{"compound": "FePd4(110)", "space_group": "I4/m, No. 87", "system": "4.3 Å thick", "method": "optPBE-vdW", "density of states within about 0.2 eV of the Fermi energy [states/eV per atom]": 1.229, "spin polarization near the Fermi level [%]": -57.09, "highest spin moment of any atom [μ_B]": 3.269}
{"compound": "Ba2BiI", "space_group": "R-3m", "method": "SevenNet-l3i5 (machine-learned potential)", "remark": "doubtful: it relaxed to a cell whose proportions differ from the given one's by over 8%", "Hill-averaged shear modulus GH [GPa]": 6.90, "Hill-averaged Young's modulus [GPa]": 18.55, "elastic constant C11 [GPa]": 26.96, "elastic constant C12 [GPa]": 11.93, "elastic constant C13 [GPa]": 19.26, "elastic constant C33 [GPa]": 29.95}
{"compound": "TeO2", "space_group": "P2_12_12_1, No. 19", "system": "silicon replacing tellurium, 1-in-8 replacement", "method": "PBEsol", "theoretical maximum gap around the Fermi energy [eV]": 2.975, "theoretical HOMO-LUMO gap [eV]": 2.975, "measured": "undoped TeO2 (amorphous): optical gap = 3.79 eV (bulk glass)"}
{"compound": "TaW2Mo", "space_group": "Fm-3m, No. 225", "method": "PET-OMAD-S (machine-learned potential)", "average volume per atom [Å3/atom]": 16}